DFT results

According to r2SCAN, Cu3AsS4 (Pmn21) has a magnetic moment per atom of 0.0 μB per atom.
According to r2SCAN, ordered Nb3Sn0.25Ge0.75(110) (#202) has a surface energy per unit area of 2.1 J/m².
According to r2SCAN, TiTaB2(110) (#47) has a surface energy per unit area of 3.2 J/m².
According to r2SCAN, FeSb2 (iron diantimonide) (#58) has an elastic shear modulus of 63 GPa and an E-modulus of 149 GPa.
According to r2SCAN, chalcopyrite beryllium silicon nitride (#122) (temperature: 300, grain: 20) has a c-axis κ_lat at 300 K from first-principles Boltzmann transport (r²SCAN) of 205.05 W/m·K.
According to r2SCAN, ScCo2Sn (#225) has an elastic shear modulus of 87 GPa and an E-modulus of 213 GPa.
At the r2SCAN+rVV10 level, Pb2Sn2O7 (Fd-3m) shows a magnetic moment per atom of 0.0 μB per atom.
At the r2SCAN+rVV10 level, AlSiSe (#166) shows a density ρ of 3.17 g cm⁻³, a ΔE vs. competing phases of -17 meV per atom and a cohesive energy per atom of 4.32 eV/atom.
According to r2SCAN, W7N (#38) has a magnetic moment per atom of 0.0 μB per atom.
According to r2SCAN, Mn2HS (Cmcm) (remark: the magnetic order is undecided) has a magnetic moment per atom of 0.0 μB per atom.
At the PBEsol level, the (110) surface of WMo2Tc3Al (P4/mmm) shows an electron work function of 4.8 eV.
At the r2SCAN level, DyAlWO6(100) (#33) shows a surface energy per unit area of 1.2 J/m².
At the HSE06 level, Pd3P4S2 (#61) shows a calculated lowest direct bandgap of 1.62 eV.
At the r2SCAN level, Sc19Zr8N26 (Fm-3m) shows a K0 of 222 GPa.
According to r2SCAN+rVV10, K4Ag2InAlAs4 (C2/m) has a heat of formation of -0.5 eV/atom.
According to r2SCAN, BeGa2O4 (R-3) has a density ρ of 4.51 g cm⁻³, a ΔE vs. competing phases of 16 meV per atom and a cohesive energy per atom of 5.27 eV/atom.